Computed values

Calculations on GaSi2As (I-42d) with hybrid DFT (HSE06) yield a ΔEf of 0.0 eV per atom.

Calculations on FeK2O4 (No. 227) with r²SCAN+U yield a ΔEf of -1.3 eV per atom. When FeK2O4 (Pnma) is measured, the formation enthalpy is -1027 kJ/mol, or -1.521 eV/atom.

Calculations on Tl2Hg2PdCl8 (C2/m) with r²SCAN+rVV10 yield a ΔEf of -1.0 eV per atom.

With DFT (r2SCAN), we obtain for AlLiS2 (No. 141) a ΔEf of -1.3 eV per atom.

With DFT (PBE), we obtain for ZnBeB6 (No. 166) a ΔEf of 0.3 eV per atom.

Calculations on TaBi4O8Cl (No. 123) with DFT (r2SCAN) yield a ΔEf of -1.8 eV per atom.

With r²SCAN+rVV10, we obtain for Bi2AgRbSe4 (No. 166) a ΔEf of -0.6 eV per atom.

Calculations on Nd3(OH)9·4H2O (No. 11) with r²SCAN+rVV10 yield a ΔEf of -1.7 eV per atom.

With DFT (r2SCAN), we obtain for AuTcCl6 (P-1) a ΔEf of -0.7 eV per atom.

With DFT (r2SCAN), we obtain for VNi2Si2 (Immm) a ΔEf of -0.4 eV per atom.

Calculations on TaFe3 (P3m1) with DFT (r2SCAN) yield a ΔEf of -0.1 eV per atom.

With r²SCANh, we obtain for Cu2PbO4 (No. 88) a ΔEf of -0.8 eV per atom.

Calculations on NH4PBr4 (No. 2) with r²SCAN+D4 yield a ΔEf of -0.5 eV per atom.

Calculations on SnGaBa3H5 (No. 160) with DFT (r2SCAN) yield a ΔEf of -0.6 eV per atom.

Calculations on KF (No. 216) with DFT (PBE) yield a ΔEf of -2.6 eV per atom. Measurements on KF (Fm-3m) find a formation enthalpy of -567.3 kJ/mol (298 K).

With DFT (r2SCAN), we obtain for TiRhLiO4 (No. 31) (no spin) a ΔEf of -2.2 eV per atom.